{"formula": "β-Si3N4", "case": "(0001) facet, slab thickness = 7.3 Å", "experiment": "bulk Si3N4 (amorphous): band gap = 5.0 eV (298 K)", "xc": "rVV10", "calculated Eg [eV]": 1.73}
{"formula": "C40 TaGe2", "case": "(0001) facet, slab thickness = 6.7 Å", "experiment": "bulk TaGe2 (C40, P6222): band gap = 0 eV (a metal, no gap)", "xc": "r2SCAN+rVV10", "calculated Eg [eV]": 0.00}